Task: estimate the vdW-DF2 result for CuTi2W (space group P4/mmm, no. 123) (remark: doubtful: it includes the strain energy of another functional's geometry).
Answer: formation energy from the elements 0.0 eV atom⁻¹

Task: estimate the HSE06 result for Ca3LaMg4(1 1 0) (space group P4/mmm, no. 123) (t_film = 8.3 Å) (remark: doubtful).
Answer: average DOS within approximately ±0.2 eV of the Fermi level 0.892 states/eV per atom

Q: What does MS-B86bl give for a neutral vacancy on the zinc sublattice (V_Zn) (site 1 of 4) in Cd2SeTe5Zn4 (space group P1, no. 1) (24-atom simulation cell)?
A: The calculated largest Eg near the Fermi energy is 0.882 eV and the calculated energy separation between the highest filled and lowest empty states is 0.000 eV.

Q: What does HSE06 give for palladium at the silicon position (Pd_Si) in Mg2O4Si (space group Cmc21, no. 36) (doped with 25% palladium)?
A: The lattice constant a is 2.808 Å, the unit-cell parameter b is 9.451 Å, the unit-cell parameter c is 9.472 Å, the mean dopant–neighbour distance over the 6 closest atoms is 1.975 Å and the relative variation of the volume per atom is 3.865 %.

Task: estimate the OFR2 result for a neutral interstitial hydrogen atom (H_i) in La3S8Y5 (space group R-3m, no. 166) (32-atom simulation cell).
Answer: average DOS within approximately ±0.4 eV of the Fermi level 0.477 states/eV per atom

Task: estimate the WC result for BaCuZn2 (space group R-3m).
Answer: formation energy from the elements -0.1 eV atom⁻¹

Task: estimate the PBEsol result for CuCo3Ni2S8 (space group R3m).
Answer: lattice constant a 6.551 Å and unit-cell parameter c 16.16 Å

Q: What does LDA give for lead at the indium position (Pb_In) (10-fold site) in Ag4In5 (space group C2/m, no. 12) (1 out of 15) (remark: doubtful: it includes the strain energy of another functional's geometry)?
A: The substitution energy is 0.2 eV.

Q: What does MACE-MPA-0 (machine-learned potential) give for P substituting for N in Ba2IrAgN (space group P4/mmm) (1 in 6)?
A: The substitution energy is -0.5 eV.

Task: estimate the rev-vdW-DF2 result for lanthanum at the tantalum position (La_Ta) in AlCo2Ta (space group Fm-3m, no. 225) (1 out of 8) (remark: doubtful: it includes the strain energy of another functional's geometry).
Answer: substitution energy 1.9 eV

Task: estimate the HSE12 result for OSc4Zr (space group P-1, no. 2).
Answer: average DOS within approximately ±0.4 eV of the Fermi level 0.651 states/eV per atom

Q: What does r2SCAN give for silver at the palladium position (Ag_Pd) (site 4 of 4) in BiFe2Pd9 (space group P4/mmm, no. 123) (1 out of 18)?
A: The substitution energy is 0.4 eV.